Calculated properties

fcc ruthenium(111) slab, thickness t = 11.0 Å; EAM (force field); surface energy: 2.67 J/m2
PdNiSi$_{2}$(100) slab (Pmn2$_{1}$), thickness t = 8.5 Å; revPBE (remark: doubtful: it includes the strain energy of another functional's geometry); surface energy: 1.56 J/m2